First-principles data

Calculations on lutetium nickel silicide (LuNi2Si2) (I4/mmm) with HSE06 (remark: not checked against measurements) yield a S_F, summed over both spins of 31.6 Å⁻², an average Fermi velocity of 7.08 ×10⁵ m/s and a DOS at E_F of 0.468 states/(eV atom).
Calculations on a single Cu adatom at a close-packed step, with Al in every second site of its edge, of Cu(100) with transition-state theory on r2SCAN+rVV10 (remark: this method missed its lab check on barriers; the added element's arrangement is assumed) yield a step-edge diffusion hop rate per path along the lower side of the step at 25 °C of 6.3e+06 s⁻¹, a step-edge diffusion hop rate per path along the lower side of the step at 100 °C of 9e+07 s⁻¹, a step-edge diffusion hop rate per path along the lower side of the step at 250 °C of 1.9e+09 s⁻¹ and a step-edge diffusion hop rate per path along the lower side of the step at 400 °C of 1e+10 s⁻¹.
Calculations on LaOs2Si2 (I4/mmm) with r2SCAN with spin–orbit coupling (remark: not checked against measurements) yield a ballistic-limit conductance per cross-sectional area, current crossing the (001) plane of 0.603 ×10¹⁵ S/m², a ballistic-limit conductance per cross-sectional area, current crossing the (100) plane of 0.381 ×10¹⁵ S/m², a ballistic-limit conductance per cross-sectional area, current crossing the (110) plane of 0.387 ×10¹⁵ S/m², a ballistic-limit conductance per cross-sectional area, current crossing the (101) plane of 0.424 ×10¹⁵ S/m², a ballistic-limit conductance per cross-sectional area, current crossing the (111) plane of 0.390 ×10¹⁵ S/m² and an orientation-averaged ballistic conductance per unit area of 0.461 ×10¹⁵ S/m².
With HSE06, we obtain for the Mo interstitial in B-tantalum pentoxide a r_min(Mo–O), charge state q = 0 of 2.09 Å.
With ωB97X-D3(BJ), we obtain for the gas-phase ligand exchange Ir(acac)(CO)2 + SiH3N(CH3)2 → Ir(N(CH3)2)(CO)2 + SiH3OC(CH3)(CHC(CH3)(O)) (acac: acetylacetonate) a TS entropy at 298 K and 1 bar relative to separated reactants (singlet pathway, step 2 of 2) of -195.0 J/(mol K) and a zero-point correction to the barrier measured from the separated reactants for step 2 of 2 on the singlet pathway of 3.9 kJ mol⁻¹.
Calculations on Sc on In's site in zinc-blende InP (F-43m) (neutral, 1e20 defects/cm³) with HSE06 (partly with r2SCAN force constants) + T-matrix and Boltzmann transport (remark: the same calculation in r2SCAN missed its lab check) yield a lattice thermal conductivity reduction at room temperature of 58 % and a thermal resistivity increment ΔW (300 K) of 19 m K/kW.
With HSE06 on r2SCAN+rVV10 geometries, we obtain for layered hexagonal (held flat) Al0.67Sc0.33N with B on 16.7% of the cation sites (clamped to the wurtzite phase's (0001) plane at +1% biaxial strain, one quasi-random Al24Sc16B8N48 cell) (remark: not checked against measurements) a film energy relative to the wurtzite-type film of 183.0 meV per formula unit.
With LDA, we obtain for Zr-substituted rutile TiO2 (4 Zr_Ti per 8-f.u. cell) (one quasirandom arrangement, vanishing stress tensor, sp. gr. Cm, ideal rutile crystal axes labeled so that a ≤ b) (remark: the same calculation in PBEsol on the r2SCAN+rVV10 structure missed its lab check) an ion-clamped dielectric constant in the a direction of 5.96, a b-axis optical permittivity of 5.96 and an optical dielectric constant along the c axis of 6.88.
Calculations on SiMe2(NMe2)2 adsorbed on bare θ-TaN(0001), ending in Ta (coverage 1.12 per nm², reacted: split into SiC4H12N (on Ta) and C2H6N (on Ta), 1 Si-N bond opened) with rev-vdW-DF2 (remark: the same calculation in r2SCAN+rVV10 missed its lab check; the surface is metastable, as it has a lower form; other products may be lower) yield an energy of reactive adsorption from the gas phase, negative for exothermic adsorption of -2.92 eV.
With optB88-vdW//rev-vdW-DF2, we obtain for cyclo[CH(SiI)CHCHCHCH] adsorbed on Si-terminated hexagonal MoSi2(10-11) (remark: the same calculation in rev-vdW-DF2 missed its lab check) an energy of formation from HI(g), SiH4(g), CH4(g) and H2(g) of 3.20 eV.
Calculations on Mo(CO)6 adsorbed on a full inhibitor layer of 1,2,4-triazole (bound by triazole → C2H3N3*; 2.6 per nm²) on bare Mo(110) (1.54 nm² cell) with transition-state theory on rev-vdW-DF2//r2SCAN+rVV10 (remark: not checked against measurements; with estimated vibrations) yield a molecular desorption activation energy from the local Arrhenius slope at 250 °C of 0.37 eV, a log10 of the first-order rate constant for molecular desorption in s⁻¹ at 150 °C of 11.9 and a log10 of the first-order rate constant for molecular desorption in s⁻¹ at 250 °C of 12.8.
With RPBE on r2SCAN+rVV10 geometries, we obtain for one Cr atom on a substrate-free 1H-WSe2 single layer with an isolated Se vacancy in the upper atomic plane of Se (remark: not checked against measurements; assumes that the spin changes freely) an out-of-plane diffusion barrier across the sheet from the top side, from the landing site of 2.83 eV and a penetration barrier from below, relative to the landing site of 1.21 eV.